Calculated properties

r2SCAN, with a whole hole gives Y4SiTe4 in #87 (element: Si, hole: whole) (remark: may be 1 to 2 eV off in a magnet with no gap) a first inflection point of the Si K-edge with a full core hole of 1837.6 eV, a position of the first Si K-edge XANES peak (full core hole) of 1840.4 eV and a position of the silicon K-edge absorption maximum in the full core-hole (FCH) approximation of 1845.3 eV.